When an O atom (bonded to 1 Ga and 3 Zn; to 1 Ga and 2 Zn without the defect; 3.54 Å from the defect) at an O vacancy with one H 2.1 Å away (charge +1; as H on metal; the missing O was bonded to 3 Ga; the metals nearest to the vacant site are Ga at 1.9 Å, Ga at 2.2 Å, Ga at 2.4 Å, Zn at 2.6 Å and Zn at 2.7 Å) in amorphous Ga-Zn oxide (Ga:Zn = 1:2) is calculated with LAK on r²SCAN geometries (remark: such values missed their lab check; a learned potential made the glass), the ¹⁷O QCC (C_Q) is 2.76 MHz.

We ran PBE0-D3(BJ) on the gas-phase reaction Zr(OtBu)4 + HF → ZrF(OtBu)3 + tBuOH (remark: not checked against measurements) and found that its ΔS of reaction at T = 298 K and p = 1 bar is 15 J/(mol K).

We ran LC-ωPBE-D3(BJ)/SMD//B3LYP-D4 on the aqueous etch step in which acid hydrolysis with H₃O⁺ breaks the Si-N bond of Si(NH₂)₂-NH in silicon nitride modeled as the ring cluster Si(NH₂)₂NH(SiH₂NH)₃ (explicit solvation by 3 further H2O, 1 mol dm⁻³ etchant, associative mechanism as an alternative to the lowest route found) (remark: this method missed its lab check; ωB97M-V's Si-N barriers are far below those from measured etch rates) and found that its ΔG‡(25 °C, largest rise from reactants or any earlier minimum) is 63.5 kJ/mol.

We ran HSE06 on interstitial H near the interface of SiO2 on Si(111) (5.2 Å into the amorphous SiO2 from interface 1, bonded to 1 H at charge +1, bonded to 1 H at charge -1) (remark: one site in one model; its rebonding leaves an atom further out short of a bond; the defect moves or rebonds away from this site) and found that its M_tot (spin) for charge state 0 is 1 μ_B, its d_min of the H atom (bond to H, q = 0) is 0.743 Å, its IAO charge on the hydrogen atom (q = 0) is 0.01 e and its Hirshfeld spin on the main spin-bearing atom, Si, q = 0 is 0.56 μ_B.